thermal ALD of Ru on Ru(0001) from Ru(hfac)2(CO)2, then NH3, then H2, doses: 10 Pa for 2 s then 100 Pa for 10 s then 100 Pa for 10 s, with 5 s purges, hfac: hexafluoroacetylacetonate by a mean-field microkinetic model on rev-vdW-DF2 (worse than guessing on published processes) (remark: this model missed its lab check; the model has no sink for the precursor's carbon, so any that stays limits growth; self-limited growth, with solid C favoured) => net Ru gain per ALD cycle at a substrate temperature of 200 °C 0.28 atoms/nm²